{"compound": "BaNiAs", "space_group": "P-6m2", "method": "HSE06", "K0 [GPa]": 65}
{"compound": "Hf2N2Se", "space_group": "P63/mmc", "method": "PBEsol", "K0 [GPa]": 173}
{"compound": "Ti3VW2Rh3Ga3", "space_group": "Imm2", "method": "PBEsol", "remark": "not the ground state", "K0 [GPa]": 194}
{"compound": "InGa4As3Sb2", "space_group": "R3m, No. 160", "method": "PBEsol", "K0 [GPa]": 58}
{"compound": "CaAsN", "space_group": "P21/m", "method": "rev-vdW-DF2", "K0 [GPa]": 62}
{"compound": "zinc titanium nitride (ZnTiN2)", "space_group": "I-42d, No. 122", "method": "PBEsol", "K0 [GPa]": 172}
{"compound": "Li2YScSeS3", "space_group": "Pm, No. 6", "method": "PBEsol", "K0 [GPa]": 53}
{"compound": "tantalum copper germanide (TaCuGe2)", "space_group": "P4/mmm, No. 123", "method": "PBEsol", "K0 [GPa]": 152}
{"compound": "ZnGa2STeSe2", "space_group": "P1, No. 1", "method": "PBEsol", "K0 [GPa]": 41}
{"compound": "Sc2HfTaO", "space_group": "P4/mmm", "method": "CHGNet 0.3.0 (machine-learned potential)", "K0 [GPa]": 83}
{"compound": "hafnium tin sulfide (Hf2SnS6)", "space_group": "C2/m, No. 12", "method": "rVV10", "K0 [GPa]": 37}
{"compound": "ytterbium silver ruthenium silicide (Yb2AgRu3Si4)", "space_group": "C222, No. 21", "method": "PET-OMat-S (machine-learned potential)", "K0 [GPa]": 144}